1. hexagonal Y6PdTe2 (yttrium palladium telluride) in P-62m, #189: r2SCAN+rVV10 resistivity–mean free path product along the worst axis 69.6 ×10⁻¹⁶ Ω m², transport spin polarization 31 %